First-principles data

According to PBE+D3(BJ), AuBiAsCl [R3m] has a reciprocal of the direction-averaged inverse hole effective mass of 0.626 m₀.
According to BLYP, Ca3AsPO7 [I4mm] has a computed bandgap of 0.00 eV.
At the GFN1-xTB (tight binding) level, Sn3Si5 [Pm] shows a θ_D^el of 302.1 K.
At the PBEsol level, ScTiGa2O6 [R3] shows a volumetric mass density of 5.218 g/cm³, a mean nearest-neighbour distance of 1.954 angstrom, an a-axis lattice constant of 5.132 angstrom, a unit-cell edge length c of 13.74 angstrom and an average of the 6 shortest interatomic distances from the Ti site of 2.040 angstrom.
At the PBEsol level, Cd2SSe [P4/mmm] (-0.8% uniaxial strain along [001]) shows an average strain perpendicular to the loading direction of 0.237 %.
At the GW (G0W0 from PBE) level, Ba2NF [P-3m1] shows a computed bandgap of 2.19 eV.
According to LDA, Co2Cu3 [R-3m] (+3% biaxial strain in the (0001) plane, other dimensions held) has a D(E) averaged from about 0.2 eV below to about 0.2 eV above E_F of 1.002 states/eV per atom, a degree of spin polarisation around E_F of -63.23 % and a largest atomic spin magnetic moment of 1.508 μ_B.
At the MEAM (force field) level, FeAl [Pm-3m] (+2% biaxial strain in the (001) plane, other dimensions held) shows an E_strained − E_unstrained of 7.624 meV/atom and a mean biaxial stress (tension positive) of 4.655 GPa.
At the PBEsol level, MnTi2SnO6 [R3] (+1.5% biaxial strain in the (0001) plane) shows a magnetic moment per atom of 0.50 μB per atom.
According to PBEsol, MgSnCSe [R3m] (-1.6% uniaxial strain along [11-20]) (remark: without LO-TO splitting) has an ω_max(Γ) of 636 1/cm.
According to PET-OMAD-S (machine-learned potential), 4H-SiC [P63mc] (-0.8% biaxial strain in the (11-20) plane) has an E_strained − E_unstrained of 2.224 meV/atom and a mean biaxial stress (tension positive) of -4.335 GPa.
According to PBEsol, W3MoO12 [I4mm] (at 3 GPa) has an a-axis lattice constant of 7.496 angstrom, a unit-cell edge length c of 7.801 angstrom, a volumetric mass density of 6.361 g/cm³, a mean nearest-neighbour distance of 1.823 angstrom, a minimum first-shell coordination distance d_min of Mo of 1.735 angstrom and a longest Mo–neighbour distance in the first coordination sphere of 1.885 angstrom.
According to PBE, Al2SeS [Pmn21] (-0.5% uniaxial strain along [001]) has a longest Se–neighbour distance in the first coordination sphere of 2.477 angstrom and an average strain perpendicular to the loading direction of 0.223 %.
According to PBE, ZnAl2GeN4 [Pm] (on the lattice of ZnAl2SnN4) has a reciprocal of the direction-averaged inverse hole effective mass of 0.610 m₀.
At the PBEsol level, Ti4Co7Al6 [Im-3m] shows a D(E) averaged from about 0.4 eV below to about 0.4 eV above E_F of 0.971 states/eV per atom and a largest atomic spin magnetic moment of 0.450 μ_B.
According to PBE, GePbCSn [P-4m2] has an a-axis lattice constant of 4.024 angstrom, a unit-cell edge length c of 11.96 angstrom, a volumetric mass density of 7.040 g/cm³, a mean nearest-neighbour distance of 2.445 angstrom, a minimum first-shell coordination distance d_min of Sn of 2.302 angstrom and a longest Sn–neighbour distance in the first coordination sphere of 2.623 angstrom.